Computed values

Calculations on Sc6ZrSnO2 (space group Cm, No. 8) with PBEsol yield a density of states within about 0.2 eV of the Fermi level of 1.046 states/eV per atom, a shear modulus (Hill average) of 42.61 GPa, a Young's modulus (Hill average) of 110.4 GPa, a Poisson's ratio (Hill average) of 0.295, a longitudinal speed of sound in a polycrystal of 5.576 km/s and a transverse speed of sound in a polycrystal of 3.005 km/s.

With PBEsol+SOC, we obtain for PdNi3 (space group C2/m, No. 12) (FM ordering) a density of states within about 0.2 eV of the Fermi level of 1.644 states/eV per atom, a largest spin moment on one atom of 0.693 μB and a largest orbital moment on one atom, in size of 0.055 μB.

Calculations on Cu2Al3 (space group P-3m1, No. 164) (under biaxial strain of +1.6% in the (10-10) plane, other dimensions fixed) with r²SCAN yield a density of states within about 0.2 eV of the Fermi level of 0.237 states/eV per atom, an energy relative to the unstrained cell of 6.157 meV/atom and a mean in-plane stress, positive in tension of 4.205 GPa.

Calculations on Co2MnAl4 (space group I4mm, No. 107) with HSE06 (remark: not the ground state; doubtful) yield a density of states within about 0.2 eV of the Fermi level of 0.412 states/eV per atom.

Calculations on La4As2SbBi (space group P2/m, No. 10) (+1.2% strain applied along the [100] axis) with PBEsol yield a density of states within about 0.2 eV of the Fermi level of 0.157 states/eV per atom, an energy relative to the unstrained cell of 0.905 meV/atom and a uniaxial stress, positive in tension of 0.805 GPa.

Calculations on AgCu7 (space group Fm-3m, No. 225) with vdW-DF yield a density of states within about 0.2 eV of the Fermi level of 0.317 states/eV per atom.

With LAK, we obtain for TaNi6Cd (space group P4/mmm, No. 123) a density of states within about 0.2 eV of the Fermi level of 0.831 states/eV per atom.

With optB88-vdW, we obtain for Ta2Si3 (space group C2/m) a density of states within about 0.2 eV of the Fermi level of 0.223 states/eV per atom.

Calculations on BiZnSbO (space group P4/nmm, No. 129) with WC yield a density of states within about 0.2 eV of the Fermi level of 0.209 states/eV per atom.

Calculations on TaPt2Se3Te3 (space group P3m1, No. 156) with LAK yield a density of states within about 0.2 eV of the Fermi level of 0.399 states/eV per atom.

Calculations on ScLaRu2O6 (space group C2/m, No. 12) with r²SCAN yield a density of states within about 0.2 eV of the Fermi level of 0.494 states/eV per atom.

With r²SCAN, we obtain for Ta2CrCo (space group P4/mmm) a density of states within about 0.2 eV of the Fermi level of 0.750 states/eV per atom, a mean Fermi velocity of 3.231 10⁵ m/s, a shear modulus (Hill average) of 76.94 GPa, a Young's modulus (Hill average) of 208.4 GPa, an elastic constant C11 of 389.2 GPa and an elastic constant C12 of 185.4 GPa.